Calculated properties

Calculations on the reaction SiH4(g) → SiH3* + H* (dissociative adsorption) at neighbouring atoms of two dimers in one row (bare Si and bare Si) on adsorbate-free Si(001)-(2×1) (2.36 nm² cell) with RPBE//r2SCAN+rVV10 (remark: not checked against measurements) yield an adsorption energy before reaction (negative if bound) of 0.16 eV. Calculations on the reaction O-H* + SiH2I2 → O-SiH2I* + HI (first ligand exchange) on amorphous SiO2 with 4.1 OH groups per square nanometer (1.45 nm² cell) with ωB97M-V//r2SCAN+rVV10 with a CCSD(T) cluster correction (remark: not checked against measurements; one patch of a glass that a learned potential made) yield an adsorption energy before reaction (negative if bound) of -0.73 eV, a reaction energy (from the separated reactants to the separated products) of -0.50 eV, a reaction energy (from the separated reactants to the adsorbed products, before desorption) of -0.68 eV and a desorption energy of the gaseous product of 0.18 eV. Calculations on the reaction SiH4(g) → SiH3* + H* (dissociative adsorption; SiH3 goes to the Ge atom and H to the Si atom) at the two atoms of one dimer (bare Si and bare Ge) on clean Si(001)-2×1 (2.36 nm² cell) with HSE06-D3(BJ)//r2SCAN+rVV10 (remark: not checked against measurements) yield an adsorption energy before reaction (negative if bound) of -0.61 eV and a reaction energy (from the separated reactants to the product) of -2.01 eV.